Calculations on cleavage of the Co(CO)–Br bond in gas-phase CoBr(CO) with ωB97M-V//ωB97X-D3(BJ) (remark: not checked against measurements; spin-contaminated) yield a D_0 of 4.10 eV.

With r²SCAN-D4//ωB97X-D3(BJ), we obtain for the gas-phase ion-pair formation e⁻ + RuCl4 → RuCl3⁺ + Cl⁻ + e⁻ (remark: not checked against measurements; a ground state's spin is unsure) a thermochemical threshold at 0 K of 8.29 eV.